CuNpO4 (space group P2_1/c) by r2SCAN+U → sizes of spin moments (with spin-orbit coupling, Cu) 0.68 μB, sizes of spin moments (with spin-orbit coupling, Np) 0.89 μB
Tl2AgBrCl3 (space group Amm2) by r2SCAN+rVV10 → sizes of spin moments (with spin-orbit coupling, Ag) 0.32 μB
HgMnPoO6 (space group P312) by r²SCAN → sizes of spin moments (with spin-orbit coupling, Mn) 2.43 μB
Yb3Al5O12 (space group Ia-3d) by r²SCAN → sizes of spin moments (with spin-orbit coupling, Yb) 0.85 μB
Pd4PtAu (space group P4/mmm) by r²SCAN → sizes of spin moments (with spin-orbit coupling, Pt) 0.43 μB, net spin moment (with spin-orbit coupling) 1.50 μB per formula unit
Ac2PuTe3 (space group Immm) by r2SCAN+rVV10 → sizes of spin moments (with spin-orbit coupling, Pu) 5.23 μB
Cs2TlV3F12 (space group P-1) by r2SCAN+U → sizes of spin moments (with spin-orbit coupling, V) 1.51 μB, net spin moment (with spin-orbit coupling) 6.00 μB per formula unit
EuRu4Sb12 (space group Im-3) by r²SCAN → sizes of spin moments (with spin-orbit coupling, Eu) 6.83 μB, net spin moment (with spin-orbit coupling) 6.35 μB per formula unit
Bi2CoSnO6 (space group P2_1/c) by r2SCAN+U → sizes of spin moments (with spin-orbit coupling, Co) 2.62 μB
Co2PoO3Cl2 (space group P2_1/m) by r2SCAN+U+rVV10 → sizes of spin moments (with spin-orbit coupling, Co) 2.53 μB
TaNb4V (space group P-3m1) by r²SCAN → sizes of spin moments (with spin-orbit coupling, Ta) 0.18 μB, sizes of spin moments (with spin-orbit coupling, V) 1.68 μB, net spin moment (with spin-orbit coupling) 1.68 μB per formula unit
Rb3Mn2I8 (space group R-3m) by r2SCAN+U+rVV10 → sizes of spin moments (with spin-orbit coupling, Mn) 4.39 μB, net spin moment (with spin-orbit coupling) 9.03 μB per formula unit